Calculated properties

I41/amd CaCrO4 (101) on a Pnma LaYO3 (100) substrate, lattice match 2 by r2SCAN+rVV10 → work of separation 0.966 J/m², shortest distance across 2.16 Å, interface dipole -1.54 eV
Pm-3m RbHgF3 (110) on a F-43m GaSb (110) substrate by r2SCAN+rVV10 → work of separation 1.52 J/m², shortest distance across 1.83 Å, interface dipole 1.70 eV
P3121 GeO2(10-10) on Imma MgB7(011) by r2SCAN+rVV10 → work of separation 2.85 J/m², shortest distance across 1.46 Å, interface dipole -0.0677 eV
F-43m ZnSe (100) on an I-42m Cu2HgGeS4 (001) substrate by r2SCAN+rVV10 → work of separation 1.10 J/m², shortest distance across 2.38 Å, interface dipole 0.638 eV